First-principles data

N at the coincidence interface of Ru(0001) with N-terminated WC-type TaN(0001), solute coverage 1 atom per 1.01 nm², 16:13 coincidence cell, 13.9° rotation, TaN strained 2.2% and 2.2%; DFT (PBEsol) (remark: the same calculation in r2SCAN missed its lab check; an idealized interface, with no sites tried inside the TaN; the fracture surfaces are metastable); ΔW_sep per solute atom (Rice-Wang), solute on the Ru fracture surface, negative for embrittlement -2.45 eV